First-principles data

With PBEsol on HSE06 geometries, we obtain for interstitial H (charge -1; 1.0 Å into the Si from the interface; nearest its centre are H at 0.0 Å, Si at 1.5 Å and N at 2.2 Å) in a stack of Si3N4 on Si(001) (remark: atoms' shifts narrowly missed their lab check; one small model of the interface) an initial-state Si 2p binding-energy shift caused by the defect (one atom 1.5 Å from the defect's centre) of -0.26 eV, an initial-state N 1s binding-energy shift caused by the defect (one atom 2.2 Å from the defect's centre) of 0.20 eV, an initial-state Si 2p binding-energy shift caused by the defect (one atom 2.3 Å from the defect's centre) of -0.61 eV, an initial-state N 1s binding-energy shift caused by the defect (one atom 2.5 Å from the defect's centre) of 0.71 eV, an initial-state Si 2p binding-energy shift caused by the defect (one atom 2.6 Å from the defect's centre) of 0.33 eV and an initial-state N 1s binding-energy shift caused by the defect (one atom 2.8 Å from the defect's centre) of -0.19 eV.